{"formula": "CrIr", "sg": "Cmmm, no. 65", "xc": "PBEsol+DMFT", "largest long-lived d-shell local moment in the paramagnetic state [μ_B]": 0.420, "highest instantaneous on-site magnetic moment of the d electrons [μ_B]": 2.025, "quasi-particle mass in units of the bare band mass": 1.364}